{"formula": "Ba4AlGe3", "sg": "Pmm2", "xc": "DFT (r2SCAN)", "⟨V_Bader⟩(Ba) [Å3]": 32.2, "⟨V_Bader⟩(Al) [Å3]": 31.9, "⟨V_Bader⟩(Ge) [Å3]": 37.6}
{"formula": "Cr2ZrTe4", "sg": "C2/m", "xc": "r²SCAN+rVV10", "logarithmic derivative of the magnetic moment with respect to volume": 0.67, "hydrostatic bulk modulus [GPa]": 54.4}
{"formula": "BaPdPtBi2", "sg": "P21/m", "xc": "r²SCAN+rVV10", "average net Bader charge per Ba atom [e]": 1.30, "average net Bader charge per Pd atom [e]": -0.68, "average net Bader charge per Pt atom [e]": -0.87, "average net Bader charge per Bi atom [e]": 0.13}
{"formula": "Ca3InGa", "sg": "Cmcm", "xc": "DFT (r2SCAN)", "optical reflectivity R at 450 nm [%]": 50, "optical reflectivity R at 550 nm [%]": 64, "optical reflectivity R at 633 nm [%]": 70, "optical reflectivity R at 650 nm [%]": 71}